* 2H-MoSe₂: DFT-r2SCAN temperature coefficient of the valence band edge at 300 K (fixed lattice) 0.01 meV/K, ZPR_v at fixed lattice constants 5 meV, phonon-induced shift of the valence band top at T = 300 K in a fixed cell 5 meV
* Ag₂BeSiTe₄ (I4̄): r2SCAN+rVV10 and r2SCAN Fröhlich α (electrons) 0.219, electron polaron binding energy Ep 6.0 meV, electron effective mass including polaronic renormalisation 0.31 m_0, hole Fröhlich coupling constant 0.221, binding energy of the hole polaron 6.0 meV, h⁺ polaron eff. mass 0.30 m_0
* CuAu-I Ga₀.₅Al₀.₅As: DFT-r2SCAN (remark: without LO-TO splitting) highest Γ-point phonon frequency 374 cm-1
* Al₃CuSe₅ (P1), calculated at 600 K: DFT-r2SCAN cubic force at classical thermal amplitudes (% of harmonic) 26, four-phonon percentage of the total scattering rate of heat-carrying phonons 17, wave-like tunneling share of κL in percent 6
* CuAl(SO4)2 (C2/m), holes: r2SCAN + SOC (remark: The holes are so heavy that they may hop rather than move in bands, which the calculation assumes) S at carrier concentration 1e+18 cm⁻³ and T = 900 K 825 μV/K, S at carrier concentration 1e+19 cm⁻³ and T = 900 K 626 μV/K, S at carrier concentration 1e+20 cm⁻³ and T = 900 K 428 μV/K, S at carrier concentration 1e+21 cm⁻³ and T = 900 K 224 μV/K
* Sr2TeSe (R-3m), at 600 K: r2SCAN+rVV10 lattice thermal conductivity κL 3.6 W/m·K, isotopically pure lattice thermal conductivity 3.6 W/m·K, phonon thermal conductivity for a grain size of 100 nm 2.9 W/m·K, thermal diffusivity α (lattice only) 2.9 mm²/s, heat capacity at constant volume (Cv) 1.23 MJ/(m³ K), anharmonic phonon linewidth as a percentage of phonon frequency (weighted by heat capacity) 2.3
* CoO₄Zn₂ (P4₁22): r2SCAN+U and HSE06 (remark: signs depend on the cell's orientation) piezoelectric polarisation per unit strain, e14 0.03 C/m2
* AsSe₂ (C2): r2SCAN+rVV10 and r2SCAN elastic stiffness constant C44 4.7 GPa, elastic stiffness constant C55 5.1 GPa, elastic stiffness constant C66 18.4 GPa, elastic stiffness constant C15 2.1 GPa, elastic stiffness constant C25 -0.9 GPa, elastic stiffness constant C35 -1.3 GPa
* C₈H₈Cl₂CoN₄ (I4₁22): r2SCAN+rVV10 frequency of the highest phonon mode 3226 cm-1, mean phonon frequency 1032 cm-1, Debye temperature from the first moment of the phonon density of states 1979 K, maximum phonon gap width Δω_max 1575 cm-1, ZPE 191.9 meV/atom, isochoric specific heat capacity (298 K) 0.831 J/(g K)
* O₅PSnV (P1̄): r2SCAN+U and HSE06 static dielectric constant κ 22
* Ca5Si3 (I4/mcm), electrons: HSE06 + SOC maximum power factor divided by relaxation time at 300 K 2.1 ×10¹⁰ W/(m K² s), maximum power factor divided by relaxation time at 600 K 7.7 ×10¹⁰ W/(m K² s), maximum power factor divided by relaxation time at 900 K 14 ×10¹⁰ W/(m K² s)
* B₃Li₅Na₄O₉ (C2/c), calculated at 300 K: DFT-r2SCAN phonon frequency below which 50% of the heat is carried for a grain size of 100 nm 66 cm-1, phonon frequency below which 90% of the heat is carried for a grain size of 100 nm 222 cm-1